First-principles data

We ran r2SCAN molecular dynamics on the recoil ejection of SiHO from the surface of Si$_{0.5}$Ge$_{0.5}$(100)-(2×1) with one H per dimer atom plus 0.8 additional O per nm² (kick along the outward normal to the group SiHO as a whole with ligands that it shared with its neighbours, which has 1 Si-Si, 1 Si-Ge and 1 O-Si bonds to the surface and whose Si lies 1.38 Å below the highest atom, 1.22 nm² cell at 0 K, one trajectory after a recoil of 10.59 eV) and found that its largest force drawing SiHO back toward the surface is 5.49 eV/Å, its Δz(SiHO) at peak force is 0.790 Å, its angle between the SiHO velocity and the surface normal at the moment of escape is 45 deg, its parallel kinetic energy E$_{∥}$ of SiHO on clearing the surface is 0.82 eV, its internal kinetic energy E$_{kin}$,int of SiHO on clearing the surface is 0.29 eV and its slab kinetic energy as SiHO clears the surface is 1.08 eV.